compound, space group, system, method, remark, result
monoclinic ZrO2, -, substitutional Ti on the Zr site (Ti_Zr), DD-RSH-CAM, this charge state isn't settled, "nearest-neighbour Ti–O distance, charge state +2 1.90 Å; Δr(Ti) from the lattice site, q = +2 0.27 Å; nearest-neighbour Ti–O distance, charge state 0 1.83 Å; Δr(Ti) from the lattice site, q = 0 0.14 Å; nearest-neighbour Ti–O distance, charge state -1 2.03 Å; Δr(Ti) from the lattice site, q = -1 0.06 Å"
C-type Y2O3, -, "substitutional Ti on the Y site (Ti_Y), at the 8a Wyckoff position with 6 O nearest neighbours, average distance 2.28 Å", DD-RSH-CAM, this charge state isn't settled, "nearest-neighbour Ti–O distance, charge state +1 1.99 Å; Δr(Ti) from the lattice site, q = +1 0.02 Å; nearest-neighbour Ti–O distance, charge state 0 2.14 Å; Δr(Ti) from the lattice site, q = 0 0.00 Å; nearest-neighbour Ti–O distance, charge state -1 2.30 Å; Δr(Ti) from the lattice site, q = -1 0.00 Å"
ordered Hf0.5Zr0.5O2, No. 4, "substitutional Ti on the Zr site (Ti_Zr), ordered phase of the alloy", DD-RSH-CAM, -, "nearest-neighbour Ti–O distance, charge state -2 2.16 Å; Δr(Ti) from the lattice site, q = -2 0.06 Å"
WO3, No. 14, Ti interstitial defect (Ti_i), HSE06, this charge state isn't settled, "nearest-neighbour Ti–O distance, charge state +4 1.94 Å; nearest-neighbour Ti–O distance, charge state +3 1.92 Å"
paratellurite (TeO2), -, Ti interstitial defect (Ti_i), DD-RSH-CAM, this charge state isn't settled, "nearest-neighbour Ti–O distance, charge state +4 1.71 Å; nearest-neighbour Ti–O distance, charge state +2 1.78 Å; nearest-neighbour Ti–O distance, charge state 0 1.75 Å"
cubic In2O3, -, "substitutional Ti on the In site (Ti_In), 24d site, 6-fold O coordination, mean distance 2.19 Å", DD-RSH-CAM, this charge state isn't settled, "nearest-neighbour Ti–O distance, charge state +1 1.94 Å; Δr(Ti) from the lattice site, q = +1 0.01 Å"
rhombohedral LiNbO3, No. 161, Ti interstitial defect (Ti_i), HSE06, this charge state isn't settled, "nearest-neighbour Ti–O distance, charge state +2 1.97 Å"
alpha-Al2O3, No. 167, Ti interstitial defect (Ti_i), HSE06, the guest may have taken a host atom's site, "nearest-neighbour Ti–O distance, charge state +4 1.80 Å; nearest-neighbour Ti–O distance, charge state +3 1.90 Å"
rock salt MgO, -, Ti interstitial defect (Ti_i), HSE06, the guest may have taken a host atom's site, "nearest-neighbour Ti–O distance, charge state +4 1.82 Å"
α-quartz GeO2, No. 152, Ti interstitial defect (Ti_i), HSE06, -, "nearest-neighbour Ti–O distance, charge state +4 1.69 Å; nearest-neighbour Ti–O distance, charge state +3 1.76 Å; nearest-neighbour Ti–O distance, charge state +2 1.72 Å; nearest-neighbour Ti–O distance, charge state +1 1.76 Å; nearest-neighbour Ti–O distance, charge state 0 1.75 Å"
B-Nb2O5, C2/c, Ti on Nb's site, HSE06, -, "nearest-neighbour Ti–O distance, charge state +3 1.79 Å; Δr(Ti) from the lattice site, q = +3 0.49 Å; nearest-neighbour Ti–O distance, charge state +2 1.84 Å; Δr(Ti) from the lattice site, q = +2 0.55 Å; nearest-neighbour Ti–O distance, charge state -1 1.74 Å; Δr(Ti) from the lattice site, q = -1 0.04 Å"
beta-Ga2O3, C2/m, "Ti on Ga's site, on the 4i site with 6 O neighbours at a mean 2.00 Å", DD-RSH-CAM, -, "nearest-neighbour Ti–O distance, charge state +1 1.86 Å; Δr(Ti) from the lattice site, q = +1 0.05 Å; nearest-neighbour Ti–O distance, charge state 0 1.96 Å; Δr(Ti) from the lattice site, q = 0 0.02 Å"